1. Al₆Cu₂Ag (space group P2/m): r²SCAN ⟨d⟩ from the Ag site to its 10 NNs 2.660 Å